HSE06+D3(BJ) gives an isolated sheet of Se8 Sn1 Ta1 Zr2 (space group Pm, #6) (2-layer stack) a WF of 5.4 eV.
BEEF-vdW predicts that the (001) facet of I3 In1 Mn1 (space group C2/m, #12) (thickness t = 10.6 Å) (remark: not the ground state; doubtful: it includes the strain energy of another functional's geometry) has a specific surface energy of 0.0 J/m2.
HSE06 gives InGaAlB2Sb5 (space group Cm) a theoretical band gap of 0.4 eV.
r2SCAN gives Sn substituting for In in Ca3Pt8In (space group R3m) (1 in 4) a lattice parameter a of 5.394 Å, a lattice parameter c of 26.38 Å, a mean dopant–neighbour distance over the 16 closest atoms of 3.193 Å and an atomic volume change ΔΩ/Ω$_0$ of 0.087 %.
r2SCAN predicts that Ca1 N4 Si2 Zn1 (space group I-4, #82) has an average electron effective mass of 0.35 m_e.
r²SCAN+rVV10 predicts that the $\mathrm{As_{i}}^{0}$ defect in Al6 As1 P4 Sb1 (space group Pm, #6) (48-atom simulation cell, with respect to the elemental phases) (remark: doubtful: it includes the strain energy of another functional's geometry) has an energy of formation of 3.2 eV.
r2SCAN predicts that Ba1 Cu1 Sc1 Te3 (space group Cmcm, #63) has a volume per atom of 30 A^3/atom.
HSE06 predicts that the (10-11) facet of Cd2 Th1 (space group P6/mmm, #191) (thickness t = 15.9 Å) (remark: doubtful) has a density of states within about 0.2 eV of the Fermi energy of 0.527 states/eV per atom.
mBEEF predicts that Ba1 H1 Mg1 P1 (space group P3m1, #156) has a volume per atom of 22 A^3/atom.
HSE06 gives the (110) facet of Ge1 La4 P2 (space group Cmcm, #63) (thickness t = 8.1 Å) (remark: doubtful: it includes the strain energy of another functional's geometry) a specific surface energy of 1.0 J/m2.
optB88-vdW gives the $\mathrm{V_{Zr}}^{0}$ defect (next to 2 O) in C1 O1 Zr6 (space group R32, #155) (32-atom simulation cell, with respect to the elemental phases) (remark: doubtful: it includes the strain energy of another functional's geometry) an energy of formation of 2.7 eV.
HSE06 predicts that Mg3 S1 Sn1 Te3 (space group Cm, #8) has an average distance from Te to its 6 nearest neighbors of 3.020 Å.